Calculated properties

crystal & symmetry & system & method & remark & result \\
\hline
Co1 Nb1 Ru1 Ti1 & F$\bar{4}$3m & - & AM05+SOC & not the ground state & density of states within about 0.2 eV of the Fermi level 0.816 states/eV per atom; largest spin moment on one atom 1.214 μB; largest orbital moment on one atom, in size 0.058 μB \\
La2 Ni1 Pt1 & Pmc2$_1$ & - & DFT (PBEsol) & - & density of states within about 0.2 eV of the Fermi level 0.719 states/eV per atom \\
CoNiV2Sb4 & P-3m1 & +1.5% biaxial strain in the (0001) plane, other dimensions held & DFT (PBEsol) & - & density of states within about 0.2 eV of the Fermi level 0.810 states/eV per atom; energy relative to the unstrained cell 6.290 meV/atom; mean in-plane stress, positive in tension 3.642 GPa \\
C2 Ge3 & I$\bar{4}$m2 & at p = 2 GPa & rev-vdW-DF2 & - & density of states within about 0.2 eV of the Fermi level 0.313 states/eV per atom \\
Cd2 Hg2 Mg1 Te5 & C2/m & - & OFR2 & - & density of states within about 0.2 eV of the Fermi level 0.444 states/eV per atom \\
Pd2 Zn1 Zr1 & P6$_3$/mmc & using the MgZrPd$_2$ cell parameters & DFT (r2SCAN) & - & density of states within about 0.2 eV of the Fermi level 0.560 states/eV per atom; shear modulus (Hill average) 36.48 GPa; Young's modulus (Hill average) 99.17 GPa; elastic constant C11 170.8 GPa; elastic constant C12 91.28 GPa; elastic constant C13 82.18 GPa \\
PtAl & P63/mmc & - & LAK & - & density of states within about 0.2 eV of the Fermi level 0.235 states/eV per atom; mean Fermi velocity 10.43 10⁵ m/s \\
Ag1 Co1 Ta1 & Cmcm & -0.8% axial strain in the [010] direction & DFT (PBEsol) & - & density of states within about 0.2 eV of the Fermi level 0.658 states/eV per atom; energy relative to the unstrained cell 0.592 meV/atom; uniaxial stress, positive in tension -1.408 GPa \\
As1 B1 P1 Sb1 & R3m & - & WC & - & density of states within about 0.2 eV of the Fermi level 0.230 states/eV per atom; mean Fermi velocity 12.86 10⁵ m/s \\
Al1 Cu1 Ti4 & P4/mmm & (110) in-plane biaxial strain of -0.75% & DFT (r2SCAN) & - & density of states within about 0.2 eV of the Fermi level 0.802 states/eV per atom; energy relative to the unstrained cell 1.135 meV/atom; mean in-plane stress, positive in tension -1.350 GPa \\
Cu1 In5 Ni2 & Imm2 & at p = 8 GPa & DFT (r2SCAN) & - & density of states within about 0.2 eV of the Fermi level 0.383 states/eV per atom \\
Bi2 Cu1 Ge1 & I$\bar{4}$2d & - & DFT (PBEsol) & - & density of states within about 0.2 eV of the Fermi level 0.458 states/eV per atom \\
TiPt7 & I4/mmm & +1% biaxial strain in the (001) plane, other dimensions held & DFT (r2SCAN) & - & density of states within about 0.2 eV of the Fermi level 0.898 states/eV per atom; energy relative to the unstrained cell 5.167 meV/atom; mean in-plane stress, positive in tension 5.386 GPa \\
Mo2CrNiN & P4/mmm & - & DFT (LDA) & - & density of states within about 0.2 eV of the Fermi level 1.054 states/eV per atom \\
Co1 Cu4 Ni5 & P4/mmm & - & MS1 & doubtful: the average over energy may be far from the value at the Fermi level itself, and can even change the other way & density of states within about 0.2 eV of the Fermi level 0.800 states/eV per atom \\
Cu1 Ir5 & P4/mmm & using the Ni$_5$Cu cell parameters & DFT (r2SCAN) & - & density of states within about 0.2 eV of the Fermi level 0.607 states/eV per atom \\